Simulation summary

Calculations on HfSn$_{2}$S$_{2}$Se$_{4}$ (space group P3m1) with rev-vdW-DF2 yield a volumetric mass density of 5.945 g/cm^3, a mean NN distance of 2.671 Å, a lattice parameter a of 3.761 Å, a c-axis length of 18.15 Å and an average distance from the Hf site to its 6 nearest neighbors of 2.680 Å.